Simulation summary

When Au5Sn4 [#87] is calculated with PET-OMat-S (machine-learned potential), the second-order elastic constant C44 is 15.01 GPa, the Poisson's ratio (Hill) is 0.418, the polycrystalline P-wave velocity is 2.573 km/s, the aggregate shear-wave velocity VS is 0.963 km/s and the Debye temperature from elastic constants is 111.3 K.

When CaPt2Ga2 [#139] is calculated with PET-OMat-S (machine-learned potential), the second-order elastic constant C44 is 23.72 GPa, the Poisson's ratio (Hill) is 0.409, the polycrystalline P-wave velocity is 3.491 km/s, the aggregate shear-wave velocity VS is 1.373 km/s and the Debye temperature from elastic constants is 171.6 K.

We ran PET-OMAD-S+D3(BJ) (machine-learned potential) on Al2BP2As [#119] and found that its second-order elastic constant C44 is 56.03 GPa, its Poisson's ratio (Hill) is 0.295, its theoretical Vickers hardness (Hv, empirical model) is 7.178 GPa, its polycrystalline P-wave velocity is 7.152 km/s, its aggregate shear-wave velocity VS is 3.855 km/s and its Debye temperature from elastic constants is 494.0 K.

We ran PET-MAD-S 1.6 (machine-learned potential) on Ga2AlN2P [P63mc] and found that its second-order elastic constant C44 is 69.37 GPa, its Poisson's ratio (Hill) is 0.278 and its theoretical Vickers hardness (Hv, empirical model) is 11.19 GPa.